First-principles data

| compound | system | theory | remark | result |
|---|---|---|---|---|
| low-cristobalite SiO<sub>2</sub>(101) with 4.9 single silanol groups per square nanometre | reaction O-WCl4* + GeH4 → O-WHCl3* + GeH3Cl (ligand swap with a co-reactant; following O-H* + WCl5 → O-WCl4* + HCl; the grafted W is bonded to one O and one OH of the surface), A = 1.63 nm² per surface cell | transition-state theory on HSE06-D3(BJ)//r2SCAN+rVV10 | not checked against measurements | log10 of the reaction rate per free site in s⁻¹ from the gas at 1 Torr and 100 °C -4.4; log10 of the reaction rate per free site in s⁻¹ from the gas at 1 Torr and 200 °C -2.8; log10 of the reaction rate per free site in s⁻¹ from the gas at 1 Torr and 300 °C -1.8; log10 of the reaction rate per free site in s⁻¹ from the gas at 1 Torr and 400 °C -1.0; base-10 logarithm of the rate constant (s⁻¹) at 100 °C, with the adsorbed state as the initial state -0.2; base-10 logarithm of the rate constant (s⁻¹) at 200 °C, with the adsorbed state as the initial state 2.5 |
| β-phase Si<sub>3</sub>N<sub>4</sub>(0001) at coverages of 6.0 NH<sub>2</sub> nm⁻² and 6.0 NH nm⁻² | reaction N-H* + SiHCl3 → N-SiCl3* + H2 (first ligand exchange), in-plane supercell area of 1.50 nm² | transition-state theory on HSE06-D3(BJ)//r2SCAN+rVV10 with a ωB97M-V cluster correction | r2SCAN+rVV10 missed its lab check on barriers | log10 of the reaction rate per free site (s⁻¹) from the gas phase at 1 Torr and 100 °C -9.5; log10 of the reaction rate per free site (s⁻¹) from the gas phase at 1 Torr and 200 °C -7.5; log10 of the reaction rate per free site (s⁻¹) from the gas phase at 1 Torr and 300 °C -6.1; log10 of the reaction rate per free site (s⁻¹) from the gas phase at 1 Torr and 400 °C -5.1; log_10 k(100 °C) for barrier crossing by the adsorbed reactant (k in s⁻¹) -6.6; log_10 k(200 °C) for barrier crossing by the adsorbed reactant (k in s⁻¹) -2.7 |
| Si(111):F | reaction H2(g) + F* → H* + HF(g) (exchange with a surface group; the two bonds swap partners) at a surface Si atom, A = 1.15 nm² per surface cell | transition-state theory on rev-vdW-DF2//r2SCAN+rVV10 | not checked against measurements | log10 of the reaction rate per free site in s⁻¹ from the gas at 1 Torr and 400 °C -11.4; log10 of the reaction rate per free site in s⁻¹ from the gas at 1 Torr and 600 °C -7.8; log10 of the reaction rate per free site in s⁻¹ from the gas at 1 Torr and 800 °C -5.5; log10 of the reaction rate per free site in s⁻¹ from the gas at 1 Torr and 1000 °C -3.9 |
| otherwise H-covered 4H-SiC(0001) with bilayer steps | reaction H(g) + F* → HF(g) (abstraction by a radical) at a surface C atom at a step's edge, a neighbouring C bears H, 2.62 nm² cell | transition-state theory on r2SCAN+rVV10 | this method missed its lab check on barriers; a barrierless path may exist | log10 of the reaction rate per free site in s⁻¹ from the gas at 1 Torr and 1100 °C 4.0; log10 of the reaction rate per free site in s⁻¹ from the gas at 1 Torr and 1350 °C 4.3; log10 of the reaction rate per free site in s⁻¹ from the gas at 1 Torr and 1600 °C 4.5 |